DFT results

r²SCAN predicts that an O atom (neighbours Ga at 1.80 Å (which has 3 O), Zn at 1.89 Å (4 O), In at 2.05 Å (6 O); 2.61 Å from the defect) at an O vacancy (charge +1; the missing O was bonded to 2 In and 1 Ga; nearest metals Ga at 1.8 Å, In at 2.0 Å, In at 2.5 Å, Ga at 3.5 Å and In at 3.5 Å) in InGaZnO4 quenched into the amorphous state at 270 K ps⁻¹ (remark: a learned potential made the glass; this form is never the stable one in HSE06) has an atomic s spin population ρs in the PAW sphere of 0.007 electrons and a spin-up minus spin-down p occupancy of the atom's PAW sphere of 0.065 electrons.